Computed values

* NaCaCuFeO4 [Pmmm]: r2SCAN+U net spin moment 0.00 Bohr magnetons per atom
* LiLa(CN$_2$)$_2$ [No. 11]: r2SCAN high-frequency relative permittivity 3.89, frequency of the softest optical mode at the Brillouin-zone center 74 1/cm, highest zone-centre phonon wavenumber with the longitudinal-optical (LO) correction 2226 1/cm
* K6(CO3)2(O2) [C2], no spin: r2SCAN calculated density 2.32 g/cc, cohesive energy 4.36 eV atom⁻¹
* TiPtAl [No. 194], spin polarisation off: r2SCAN cell volume per atom 15.2 Å³ per atom